Computed values

At the harmonic transition-state theory on RPBE//rev-vdW-DF2 level, the elementary step SiH2I2* → SiH2I* + I* on the Ir-precovered (19.1 per nm²) Si-terminated IrSi(011) surface, axes b < a < c (supercell area of 1.57 nm²) (remark: the surface itself rearranges; the saddle is mainly another motion than the bond's breaking) shows a log10 of the reaction probability per collision from the gas (300 °C) of -4.0.

According to ωB97M-V/SMD//B3LYP-D4, the breaking of the silicon–silicon bond in SiF3-SiH3 (a molecular model of silicon) by the F⁻ anion with the NH4⁺ cation in water (explicit solvation by 3 extra waters, 1 molar etchant in preassociated form, associative channel) (remark: this method missed its lab check; no saddle was found, so a constrained structure stands in for it) has an electronic energy of the first transition state relative to the separated reactants (Si-F forms) of -26.9 kJ/mol.